r²SCAN gives SrNi2Ga2 (I4/mmm) an interband ε_2 at 0.5 eV of 27, an interband ε_2 at 0.75 eV of 18, an interband ε_2 at 1 eV of 17, an interband ε_2 at 1.25 eV of 23, an interband ε_2 at 1.5 eV of 16 and an interband ε_2 at 2 eV of 10.
r²SCAN predicts that V2WRh9 (P4/mmm) has an interband ε_2 at 3 eV of 24 and an interband ε_2 at 5 eV of 6.5.
r²SCAN gives W2Ru3Ga (P4/mmm) an interband ε_2 at 0.5 eV of 31, an interband ε_2 at 0.75 eV of 27, an interband ε_2 at 1 eV of 24, an interband ε_2 at 1.25 eV of 23, an interband ε_2 at 1.5 eV of 25 and an interband ε_2 at 2 eV of 35.
r²SCAN gives Ba3LaO4 (I4/mmm) an interband ε_2 at 0.5 eV of 4.0, an interband ε_2 at 0.75 eV of 2.7, an interband ε_2 at 1 eV of 1.6, an interband ε_2 at 1.25 eV of 0.46, an interband ε_2 at 1.5 eV of 0.16 and an interband ε_2 at 2 eV of 0.33.
r²SCAN predicts that Ag4Zn4Ga (I4/mmm) has an interband ε_2 at 3 eV of 7.0 and an interband ε_2 at 5 eV of 2.9.
r²SCAN gives La3Ir7Ga2 (R-3m) an interband ε_2 at 3 eV of 14 and an interband ε_2 at 5 eV of 8.7.
r²SCAN gives AgIn2S4 (Fd-3m) an interband ε_2 at 3 eV of 1.2 and an interband ε_2 at 5 eV of 10.
r²SCAN predicts that TaNbW (Fmm2) has an interband ε_2 at 3 eV of 19 and an interband ε_2 at 5 eV of 20.